Calculated properties

Formula; System; Method; Remark; Stable charge across the gap of amorphous InGaZnO4 [e]
C on O's site with added F near the interface of amorphous HfO2 on amorphous InGaZnO4; 6.1 Å into the amorphous InGaZnO4 from interface 1; r2SCAN meta-GGA; "one site in one model; shallow levels aren't counted; includes a wider rearrangement of the stack"; 5
K_i near the a-SiO2/a-InGaZnO4 interface; 2.0 Å into the amorphous SiO2 from interface 2, bonded to 6 O at charge +1; HISS; "one site in one model; shallow levels aren't counted"; 1